DFT results

Crystal & Space group & Case & Method & Remark & Result \\
\hline
the reaction SiH3CH3* → SiH2CH3* + H* on Si-terminated CoSi2(111) precovered with 6.3 CH2CHCH2 per nm² & - & 1.12 nm² cell & harmonic transition-state theory on RPBE//rev-vdW-DF2 & the surface itself rearranges; the search may have missed a lower arrangement of the layer; no saddle was found on the path & log₁₀ of the reaction probability per gas-surface collision at 300 °C, without blocking by the layer -28.3 \\
a free-standing (001) film of 6 cation layers cut from antipolar orthorhombic (Pbca) ZrO2 & - & indexed on a 10.1 × 5.3 × 5.1 Å cell, bare, doped with 1 La for Zr and 1 interstitial H per 53 Å² cell, dopants in the second cation layer & r²SCAN+rVV10 & not checked against measurements; the k-mesh can miss a band edge & E$_{vac}$ − E$_{VBM}$ at the surface closest to the dopants 7.05 eV; energy from the valence band maximum to the vacuum level at the far face 6.99 eV; electron affinity χ on the dopant side 3.17 eV; electron affinity (EA) at the face farther from the dopants 3.11 eV; calculated electronic band gap (counting any surface states) 3.88 eV \\
pristine (100) face of MgO & - & ordered monolayer of the thiol C8H18S (R-SH → RS* + H*, R = octyl, H* on a surface anion), 4.55 molecules/nm², 2 per cell & rev-vdW-DF2 & this kind of calculation missed its lab check; protons moved, so the layer isn't quite the equation's product & adlayer thickness from the outermost atom of the uncoated surface to that of the adsorbates, disregarding hydrogen 10.9 Å \\
wurtzite GaN & P6$_3$mc, no. 186 & gallium vacancy paired with aluminum at the gallium position, total magnetic moment 2 μB for q = -1 and 1 μB for q = -2 & HISS & from an extrapolated curve; such barriers missed their lab check, and real ones can be far lower & classical electron-capture energy barrier from the crossing of the configuration-coordinate curves, initial charge -1 0.42 eV; classical barrier for hole capture at charge state -2 (configuration-coordinate diagram) 0.99 eV \\